First-principles data

## LaPt5 (space group P6/mmm), r2SCAN structure
LAK + Boltzmann transport with a constant mean free path results
remark: the same calculation in r2SCAN missed its lab check; so anisotropic that a polycrystal's value can lie far from the mean
weak-field ordinary Hall coefficient at 295 K with the magnetic field along the a axis: 0.130 ×10⁻¹⁰ m³/C
normal Hall coefficient at 295 K in a weak magnetic field parallel to c (negative for n-type conduction): 3.07 ×10⁻¹⁰ m³/C
ordinary ⟨RH⟩ (295 K, B → 0, orientation average): 1.11 ×10⁻¹⁰ m³/C

## Ga2O3 in the amorphous state, O atom (bonded to 3 Ga at 1.90 to 2.09 Å), defect-free, quenched sample 4
r2SCAN with semicore states results
remark: such values missed their lab check; a learned potential made the glass
¹⁷O C_Q: 4.84 MHz